Within vdW-DF3-opt2, InS in I4/mmm is found to have an energy relative to the Pnnm structure of 18.92 meV/atom.